First-principles data

When NaS4SiY (space group No. 11) is calculated with r2SCAN shifted to the HSE06 gap, the photon energy at which the direct absorption coefficient reaches 1 μm⁻¹ is 3.91 eV, the calculated absorption onset relative to the band gap is 0.55 eV, the photon energy at which the direct absorption coefficient reaches 10 μm⁻¹ is 4.47 eV, the direct-transition absorption coefficient α(589 nm) is 0.00 per μm and the ideal solar cell efficiency for a 0.5 μm thick absorber with direct absorption only is 0.2 %.
We ran HSE on S8SnTa3 (space group No. 186) and found that its calculated E_g is 0.00 eV.
We ran r²SCAN on Au6Sr2Zn3 (space group No. 167) and found that its ΔH_f is -0.59 eV per atom.
We ran r2SCAN+rVV10 on K2Se4W (space group No. 62) and found that its average volume of potassium atoms by Bader partitioning is 22.0 Å^3, its average volume of tungsten atoms by Bader partitioning is 17.3 Å^3 and its average volume of selenium atoms by Bader partitioning is 38.6 Å^3.
When K2NpO6Sr2 (space group No. 12) is calculated with HSE, the calculated E_g is 4.33 eV.
When ordered Sr0.5Ca0.5Au5 (space group No. 47) is calculated with r²SCAN, the V_zz(Sr) is 5.32 ×10²¹ V/m², the Sr quadrupolar asymmetry parameter η_Q is 0.07, the abs(C_Q) for Sr is 39.3 MHz, the highest Sr NQR frequency is 6.54 MHz, the V_zz(Ca) is 2.74 ×10²¹ V/m² and the Ca quadrupolar asymmetry parameter η_Q is 0.04.
When NiO4Pt (space group No. 109) is calculated with r2SCAN+U, the Ni–O nearest-neighbor distance is 1.91 Å and the Pt–O nearest-neighbor distance is 1.93 Å.
When BaLaNiNbO6 (space group P1) is calculated with r2SCAN+U, the mean Bader effective charge Q_B of Ba is 1.57 e, the mean Bader effective charge Q_B of La is 2.17 e, the mean Bader effective charge Q_B of Ni is 1.35 e, the mean Bader effective charge Q_B of Nb is 2.80 e and the mean Bader effective charge Q_B of O is -1.31 e.
When BeF6TlY (space group No. 11) is calculated with r2SCAN shifted to the HSE06 gap + SOC, the n(0) is 1.63, the electronic contribution to the dielectric constant is 2.66, the refractive index at a wavelength of 589 nm is 1.65, the Δn (long-wavelength limit) is 0.016, the Δn at 589 nm is 0.017 and the Abbe number V_d is 46.
When IrSiV2 (space group No. 71) is calculated with r²SCAN, the density of states at the Fermi energy is 0.54 per eV per atom.
When Ba3O7RuSn (space group No. 107) is calculated with r²SCAN, the C11 is 237 GPa, the C12 is 67.2 GPa, the C13 is 82.9 GPa, the C33 is 214 GPa, the C44 is 53.7 GPa and the C66 is 76.0 GPa.
When Au3Bi (space group R-3m) is calculated with r²SCAN, the average volume of gold atoms by Bader partitioning is 19.8 Å^3 and the average volume of bismuth atoms by Bader partitioning is 25.1 Å^3.
We ran r²SCAN on CaYRh2Ga (space group Imm2) and found that its mean Bader effective charge Q_B of Ca is 1.32 e, its mean Bader effective charge Q_B of Y is 1.63 e, its mean Bader effective charge Q_B of Rh is -1.44 e and its mean Bader effective charge Q_B of Ga is -0.07 e.
When Cd4Cs3F12 (space group No. 229) is calculated with r²SCAN, the unscreened free-carrier plasma energy ħω_p is 1.79 eV, the lowest volume plasmon energy E_p is 1.25 eV, the optical transparency window width ΔE above the plasmon is 5.98 eV, the percentage of solar radiation absorbed by an opaque slab is 82 %, the luminous transmittance of a 10 nm thick film is 99 % and the mean imaginary dielectric constant ε₂ due to interband transitions at wavelengths of 800 to 2500 nm is 0.30.
We ran r²SCAN on Y2MgRh4Ga3 (space group P-4m2) and found that its ΔH_f is -0.81 eV per atom.
We ran r²SCAN on MnRh3 (space group Pm-3m) (remark: metallic, and in good metals electrons carry most of the heat) and found that its Pugh's ratio B/G is 1.92, its longitudinal elastic wave velocity (v_l) is 5.81 km s⁻¹, its shear wave velocity is 3.22 km s⁻¹, its average sound velocity is 3.59 km s⁻¹, its Debye characteristic temperature is 446 K and its glass limit of κ_lat is 1.2 W m⁻¹ K⁻¹.
We ran r2SCAN+U+rVV10 on BeCoI4 (space group No. 82) and found that its E_above_hull is 6 meV atom⁻¹, its ρ is 4.66 g/cm³ and its E_form (SOC) is -0.439 eV per atom.
When Na2Pb2Ge2O7 (space group P-3) is calculated with HSE, the calculated smallest valence-to-conduction band separation at the same k-point is 4.15 eV, the calculated E_gap with SO coupling is 3.61 eV and the calculated spin-orbit-corrected direct band-gap energy is 4.07 eV.
We ran r²SCAN on Cu2HfP2 (space group No. 164) and found that its optical dielectric constant (real part, 633 nm) is 9.0 and its imaginary part of the dielectric function at 633 nm is 14.
We ran r²SCAN on AsNi2Sn (space group No. 59) and found that its V_zz(Ni) is -2.78 ×10²¹ V/m², its Ni quadrupolar asymmetry parameter η_Q is 0.09, its abs(C_Q) for Ni is 10.9 MHz, its highest Ni NQR frequency is 5.44 MHz, its V_zz(Sn) is 8.04 ×10²¹ V/m² and its Sn quadrupolar asymmetry parameter η_Q is 0.32.
We ran r²SCAN on CoIr2Mn (space group No. 119) and found that its position of the reflectivity dip is 570 nm and its reflectivity at the dip is 62 %.
We ran r2SCAN+rVV10 on IrHBr4 (space group C2/c) and found that its E_above_hull is 56 meV atom⁻¹, its energy of cohesion is 2.93 eV per atom, its ρ is 5.20 g/cm³ and its E_form (SOC) is -0.288 eV per atom.
When AgAl4Y5 (space group No. 123) is calculated with r²SCAN, the absorptive part of the interband relative permittivity at 3 eV is 14 and the absorptive part of the interband relative permittivity at 5 eV is 4.3.
When CeP8Sr4Th3 (space group No. 166) is calculated with r2SCAN+rVV10, the average volume of strontium atoms by Bader partitioning is 19.4 Å^3, the average volume of cerium atoms by Bader partitioning is 20.1 Å^3, the average volume of thorium atoms by Bader partitioning is 22.4 Å^3 and the average volume of phosphorus atoms by Bader partitioning is 33.8 Å^3.